DFT results

formula & symmetry & case & method & remark & result \\
\hline
C2La2O & C2/c & (010)-oriented surface, film 8.6 angstroms in thickness & r2SCAN & - & ionization energy 2.04 eV \\
FrK2CrO4 & I-42m & (100) surface, 9.6 Å film & PBEsol & doubtful: the cell isn't fully relaxed & net magnetic moment 0.12 μB/atom \\
BiCsGaH & P3m1 & - & PBEsol & - & lattice constant a 4.533 Å; lattice constant c 6.519 Å; density 5.906 g/cm³; mean distance to the nearest neighbour 2.214 Å; shortest distance between two atoms 1.641 Å \\
MnMoNbV5 & Amm2 & - & r2SCAN & - & density 7.522 g/cm³; mean distance to the nearest neighbour 2.560 Å; lattice constant a 2.999 Å; lattice constant b 6.007 Å; lattice constant c 12.22 Å; mean distance from Nb to its 14 nearest neighbours 2.829 Å \\